First-principles data

LDA gives HfWO5 (Pmn21) (+1% biaxial strain in the (010) plane) a mean in-plane stress (negative in compression) of 4.191 GPa.
PBE predicts that Ag5CuSn2 (Pm) (+3% biaxial strain in the (001) plane, other dimensions held) (remark: doubtful) has a mean in-plane stress (negative in compression) of 4.728 GPa.
r²SCAN gives BaSrHf2O6 (P4/mmm, tetragonal) ((001) plane strained biaxially by +3%, remaining dimensions unchanged) a mean in-plane stress (negative in compression) of 11.23 GPa.
SevenNet-l3i5 (machine-learned potential) gives Co2PtPd (P4mm, tetragonal) (-3.6% biaxial strain parallel to (110)) a mean in-plane stress (negative in compression) of -9.144 GPa.
PBEsol gives SnGe2Si2 (Cm, monoclinic) ((100) plane strained biaxially by -3%, remaining dimensions unchanged) a mean in-plane stress (negative in compression) of -6.043 GPa.
LAK predicts that Ga3AsSb2 (I-4m2, tetragonal) (-3% biaxial strain parallel to (001)) has a mean in-plane stress (negative in compression) of -2.965 GPa.
LDA predicts that Cd2HgF6 (Immm) (+2% biaxial strain in the (100) plane, other dimensions held) has a mean in-plane stress (negative in compression) of 4.785 GPa.
LDA predicts that SnSi4C5 (R3m) (+2% biaxial strain in the (10-10) plane) has a mean in-plane stress (negative in compression) of 9.215 GPa.
WC gives MoWO6 (P4mm, tetragonal) (+1.2% biaxial strain parallel to (110)) a mean in-plane stress (negative in compression) of 4.643 GPa.
LDA gives LaAlSi (I41md) (+2.4% biaxial strain in the (001) plane) a mean in-plane stress (negative in compression) of 3.407 GPa.
PBE gives In3AlO6 (R3, rhombohedral) ((0001) plane strained biaxially by +2.4%, remaining dimensions unchanged) a mean in-plane stress (negative in compression) of 9.325 GPa.
r²SCAN predicts that PdAu2In3 (Cmmm, orthorhombic) (-1% biaxial strain parallel to (100)) has a mean in-plane stress (negative in compression) of -1.101 GPa.